Compound	Symmetry	Case	Theory	Remark	Result
C2 K1 Pd1 Rb1	P3m1	B_C (site 2 of 2), 1 out of 12	DFT (r2SCAN)	doubtful	total spin magnetic moment of the cell 1 μB; maximum site-projected spin moment 0.245 μB
Ag2 Ca5 Cd1	Fmmm	-	hybrid DFT (HSE06)	-	electronic density of states near the Fermi level (within about 0.4 eV) 0.578 states/eV per atom
Ag1 As1 O4 Zn1	I-4	-	hybrid DFT (HSE06)	-	E_form -1.17 eV/atom
(001) Bi2 Na1 O6 Ru1 surface	P21/c	12.0 Å thin film	hybrid DFT (HSE06)	not the ground state	surface energy per unit area 0.63 J m⁻²
Cl12 Co1 Sc7	R-3	Ti_Sc (next to 5 Cl and 1 Co), 1 out of 14	DFT (r2SCAN)	-	energy of substitution 1.12 eV
Hf1 Se8 Ta1 Zr2	P2/m	S_Se (site 3 of 4), 1 out of 16	r²SCAN+rVV10	-	cell parameter a 6.401 Å; cell length b 3.686 Å; unit-cell edge length c 12.38 Å; average bond length at the dopant site (3 nearest neighbors) 2.513 Å; volumetric strain based on volume per atom -0.589 %
Pd3 Si1 Sr1	P4/nmm	-	DFT (PBEsol)	-	electronic density of states near the Fermi level (within about 0.4 eV) 0.384 states/eV per atom
Ca2Mg3Au2Ga	Cm	(010) surface, 8.7 Å film	SOGGA	-	calculated bandgap energy 0.00 eV
Cs2 H4 Pd1	I4/mmm	-	SevenNet-l3i5 (machine-learned potential)	-	G_VRH 4.05 GPa; Hill Young's modulus EH 10.70 GPa; second-order elastic constant C11 14.43 GPa; second-order elastic constant C12 7.86 GPa; second-order elastic constant C13 6.16 GPa; second-order elastic constant C33 21.49 GPa
(001) Ba4 I4 Po1 surface	C2/m	10.4 Å thin film	rev-vdW-DF2	-	vacuum work function 2.71 eV
Hg2Mo2O7	P2/c	Pt substituting for Hg, 1 in 8	hybrid DFT (HSE06)	-	calculated largest energy gap near the Fermi level 2.268 eV; calculated ε(lowest unoccupied) − ε(highest occupied) 2.268 eV
Ca1 O8 Ti4	R-3m	V_Ti^{0} (site 1 of 2), cell size N_atoms = 26	hybrid DFT (HSE06)	-	electronic density of states near the Fermi level (within about 0.4 eV) 0.337 states/eV per atom